Calculated properties

## clean W(110) surface, one impact of a neutral 25 eV Ar atom, incident along the normal, on a line that passes 1.57 Å from W at the top and 1.69 Å from W at the top, slab at 0 K
r²SCAN molecular dynamics results
remark: not checked against measurements; one trajectory, not a mean
no. of slab bonds still broken at the end: 0.00